Calculated properties

With DFT-PBEsol, we obtain for AcTaO4 (space group Cmc21) (temperature: 300) a lattice thermal conductivity along the most conductive direction at 300 K from the Boltzmann transport equation with PBEsol of 4.41 W m⁻¹ K⁻¹, a smallest eigenvalue of the κ_lat tensor at T = 300 K (PBEsol) of 1.48 W m⁻¹ K⁻¹, a ratio of highest to lowest directional phonon thermal conductivity at 300 K calculated with PBEsol of 3.0, a PBEsol-BTE mean phonon thermal conductivity at 300 K neglecting phonon-isotope scattering of 2.72 W m⁻¹ K⁻¹, an average fractional linewidth Γ/ω at T = 300 K from the phonon BTE with PBEsol force constants of 4.1 % and a coherence fraction κ_C/κ_L at 300 K (PBEsol, BTE) of 16 %.